Simulation summary

HfTi4N4 (C2/m); r2SCAN meta-GGA; logarithmic average phonon frequency ω_log in r2SCAN: 31.2 meV; clean-limit London penetration depth (r2SCAN): 75 nm; clean-limit coherence length (r2SCAN): 25 nm; spread of SC gap Δ(k) over the FS, r2SCAN: 61 %; r2SCAN product λ⟨ω²⟩ of EPC constant and mean square phonon frequency: 1177 meV²
ScTi2N2 (Immm); r2SCAN meta-GGA; logarithmic average phonon frequency ω_log in r2SCAN: 38.4 meV; clean-limit London penetration depth (r2SCAN): 61 nm; clean-limit coherence length (r2SCAN): 86 nm; spread of SC gap Δ(k) over the FS, r2SCAN: 109 %; r2SCAN product λ⟨ω²⟩ of EPC constant and mean square phonon frequency: 1069 meV²
LaRhSi (P213); r2SCAN meta-GGA; logarithmic average phonon frequency ω_log in r2SCAN: 11.9 meV; r2SCAN product λ⟨ω²⟩ of EPC constant and mean square phonon frequency: 106 meV²
Mo2Si (P-31m); r2SCAN meta-GGA; logarithmic average phonon frequency ω_log in r2SCAN: 15.0 meV; clean-limit London penetration depth (r2SCAN): 72 nm; clean-limit coherence length (r2SCAN): 2116 nm; r2SCAN product λ⟨ω²⟩ of EPC constant and mean square phonon frequency: 188 meV²
TiNbC2 (R-3m); r2SCAN meta-GGA; logarithmic average phonon frequency ω_log in r2SCAN: 36.4 meV; clean-limit London penetration depth (r2SCAN): 42 nm; clean-limit coherence length (r2SCAN): 120 nm; spread of SC gap Δ(k) over the FS, r2SCAN: 37 %; r2SCAN product λ⟨ω²⟩ of EPC constant and mean square phonon frequency: 1313 meV²
Pd4AuB (C2/m); r2SCAN meta-GGA; logarithmic average phonon frequency ω_log in r2SCAN: 13.2 meV; product λ⟨ω²⟩ of EPC constant and mean square phonon frequency: 76 meV²
Sc4Ga3Ge (Imm2); r2SCAN meta-GGA; logarithmic average phonon frequency ω_log in r2SCAN: 18.8 meV; clean-limit London penetration depth (r2SCAN): 87 nm; clean-limit coherence length (r2SCAN): 567 nm; r2SCAN product λ⟨ω²⟩ of EPC constant and mean square phonon frequency: 188 meV²
Ta2V3Si (P63/mmc); r2SCAN meta-GGA; logarithmic average phonon frequency ω_log in r2SCAN: 19.1 meV; clean-limit London penetration depth (r2SCAN): 77 nm; clean-limit coherence length (r2SCAN): 25 nm; spread of SC gap Δ(k) over the FS, r2SCAN: 39 %; r2SCAN product λ⟨ω²⟩ of EPC constant and mean square phonon frequency: 439 meV²
Hf2GaSb3 (P-4m2); r2SCAN meta-GGA; logarithmic average phonon frequency ω_log in r2SCAN: 13.3 meV; clean-limit London penetration depth (r2SCAN): 57 nm; clean-limit coherence length (r2SCAN): 1541 nm; r2SCAN product λ⟨ω²⟩ of EPC constant and mean square phonon frequency: 91 meV²
Hf2TiN2 (R-3m); r2SCAN meta-GGA; logarithmic average phonon frequency ω_log in r2SCAN: 25.7 meV; r2SCAN product λ⟨ω²⟩ of EPC constant and mean square phonon frequency: 457 meV²
Ti4TaN5 (I4/m); r2SCAN meta-GGA; logarithmic average phonon frequency ω_log in r2SCAN: 27.3 meV; clean-limit London penetration depth (r2SCAN): 38 nm; clean-limit coherence length (r2SCAN): 31 nm; spread of SC gap Δ(k) over the FS, r2SCAN: 35 %; r2SCAN product λ⟨ω²⟩ of EPC constant and mean square phonon frequency: 1179 meV²
TiNbB2 (Amm2); r2SCAN meta-GGA; logarithmic average phonon frequency ω_log in r2SCAN: 39.6 meV; r2SCAN product λ⟨ω²⟩ of EPC constant and mean square phonon frequency: 773 meV²
ThB6 (Pm-3m); r2SCAN meta-GGA; logarithmic average phonon frequency ω_log in r2SCAN: 27.7 meV; clean-limit London penetration depth (r2SCAN): 35 nm; clean-limit coherence length (r2SCAN): 8262 nm; r2SCAN product λ⟨ω²⟩ of EPC constant and mean square phonon frequency: 1239 meV²
Pr3Pt8Ga3 (Immm); r2SCAN meta-GGA; logarithmic average phonon frequency ω_log in r2SCAN: 5.8 meV; clean-limit London penetration depth (r2SCAN): 78 nm; clean-limit coherence length (r2SCAN): 103 nm; spread of SC gap Δ(k) over the FS, r2SCAN: 31 %; product λ⟨ω²⟩ of EPC constant and mean square phonon frequency: 67 meV²